First-principles data

Crystal, Space group, Theory, Result
Na2ZnS2, "Ibam, No. 72", r²SCAN, C44 15.7 GPa; C55 19.3 GPa; C66 17.8 GPa
Sr4Ru3O12, "Pmn2_1, No. 31", r²SCAN, volumetric mass density 5.79 g/cm³
KIn3Cl4, P2/c, r²SCAN+rVV10, n(K 3p) per atom summed over filled states 6.0; occupied K 3p band center relative to the valence band maximum -13.25 eV; n(In 5s) per atom summed over filled states 1.8; occupied In 5s band center relative to the valence band maximum -2.69 eV; n(In 5p) per atom summed over filled states 0.9; n(Cl 3p) per atom summed over filled states 5.5
TlClO4, "Pnma, No. 62", r²SCAN, average Tl Bader charge 0.91 e; average Cl Bader charge 3.29 e; average O Bader charge -1.05 e